Computed values

NiSc<sub>2</sub> [Fd-3m, #227], (3 1 1) slab, spin polarisation off | r2SCAN+rVV10 | surface energy σ: 1.72 J m⁻²
S<sub>2</sub>Sb<sub>3</sub>Te<sub>2</sub> [C2/m, #12], (2 0 -1) slab | r2SCAN+rVV10 | surface energy σ: 0.26 J m⁻²